First-principles data

r2SCAN gives ZnSmSb2 (No. 20) (remark: 4f moments left out) a net moment of 0.00 μB/atom.
r²SCAN+rVV10, from the Fermi surface gives In3Sc10Te3 (No. 189) a mean plasma frequency of 1.48 eV.
optB86b-vdW gives hexagonal GST-147 (No. 164) an energy of formation of -0.12 eV/atom. Experimentally, it has a formation enthalpy of -135.32 kJ/mol (layered tetradymite-like, 298 K, silver-saturated, extrapolated from 455-505 K, EMF of galvanic cells).
r2SCAN gives double perovskite YSr2SbO6 a bulk modulus of 145 GPa.
r2SCAN gives ZnBa4O (No. 63) a largest atomic moment of 0.25 μB, a magnetisation of 0.00 T and a size of the spin polarisation at Fermi level of 0.00 %.
r2SCAN gives ZnIn2Te4 (I-4) a volume of 34.3 Å³/atom.
evGW0 gives MgInGaTe4 (I-4) a calculated band gap of 2.59 eV.
r2SCAN predicts that the (10-10) In2Nb3ZrC2 surface (No. 156) has a surface energy of 1.82 J/m2.